DFT results

Formula  Symmetry  System  Theory  Result
Ni4Au2Sn7  -  (001) film, about 8 Å thick (on the ordered crystal's own axes)  HSEsol  calculated bandgap energy 0.00 eV
Sr<sub>5</sub>N<sub>2</sub>S<sub>2</sub>  C2/m  -  HSE06  cell volume per atom 25.2 Å³ per atom